DFT results

When a Mn_Al center in Al7BN8 [#8] (ordered alloy, Wyckoff position 4b, coordinated by 4 N at an average distance of 1.90 Å) is calculated with DD-RSH-CAM (remark: this method missed its lab check on levels), the ZPL energy for electron capture by the 0 charge state is 3.63 eV, the structural relaxation energy after a defect of charge 0 captures an electron is 0.92 eV, the average phonon energy for electron capture in charge state 0 is 88 meV, the HR factor S, lower limit (e⁻ capture, charge state 0) is 10.4, the classical CC-diagram barrier to nonradiative electron trapping by a defect of charge 0 is 1.98 eV and the PL band maximum ħω_max for radiative capture of a CBM electron in charge state 0 is 2.71 eV.